{"compound": "WMoN", "space_group": "Imma", "system": "shear strain of +1.5% between the [100] and [001] directions", "method": "WC", "computed band gap E_g [eV]": 0.00}
{"compound": "TiAl (titanium aluminide)", "space_group": "Cmmm", "system": "at the lattice parameters of MoAl", "method": "rev-vdW-DF2", "electronic density of states near the Fermi level (within about 0.2 eV) [states/eV per atom]": 1.065}